CHCHCHCHCHO on Ir(111)
functional: rev-vdW-DF2
remark: some starts fell apart, so it may be short-lived
shortest bond from adsorbate C to surface Ir: 2.05 Å
shortest bond from adsorbate O to surface Ir: 2.01 Å
longest C-C bond length within the adsorbate: 1.51 Å
C-O bond length within the adsorbate: 1.36 Å